Computed values

DFT (r2SCAN) run on Na5V2N5 (C2/m) finished: formation energy from the elements = -0.68 eV atom⁻¹
DFT (r2SCAN) run on Sc3Sn4 (Cmcm, No. 63) finished: formation energy from the elements = -0.53 eV atom⁻¹
DFT (r2SCAN) run on Nb14MoIr (P4/mmm, No. 123) finished: formation energy from the elements = -0.14 eV atom⁻¹
r2SCAN+rVV10 run on Gd3MnI3 (P2_1/m, No. 11) finished: formation energy from the elements = -1.03 eV atom⁻¹
DFT (r2SCAN) run on Ba4SrGaAl5 (P-6m2, No. 187) finished: formation energy from the elements = -0.31 eV atom⁻¹
DFT (r2SCAN) run on IrZn (P-6m2, No. 187) finished: formation energy from the elements = -0.22 eV atom⁻¹
r2SCAN+rVV10 run on FrIrGe (P4/nmm) finished: formation energy from the elements = -0.29 eV atom⁻¹
DFT (r2SCAN) run on La2Ru2Zn15 (R-3m, No. 166) finished: formation energy from the elements = -0.27 eV atom⁻¹
DFT (r2SCAN) run on CuAuGa (Ama2) finished: formation energy from the elements = -0.10 eV atom⁻¹
DFT (r2SCAN) run on ScCo3As2 (C2/m, No. 12) finished: formation energy from the elements = -0.50 eV atom⁻¹
r2SCAN+rVV10 run on Cs3K2NaI6 (C2/m) finished: formation energy from the elements = -1.67 eV atom⁻¹
DFT (r2SCAN) run on K3Am(PO4)2 (P2_1/m, No. 11) finished: formation energy from the elements = -2.70 eV atom⁻¹
DFT (r2SCAN) run on Sc2HfZn6 (P6/mmm, No. 191) finished: formation energy from the elements = -0.36 eV atom⁻¹
DFT (r2SCAN) run on SrRh2As2 (P4/nmm, No. 129) finished: formation energy from the elements = -0.85 eV atom⁻¹
r2SCAN+U run on UZr2F11 (Ibam, No. 72) finished: formation energy from the elements = -4.04 eV atom⁻¹
r2SCAN+U run on BaCo(PO4)F (P212121) finished: formation energy from the elements = -2.80 eV atom⁻¹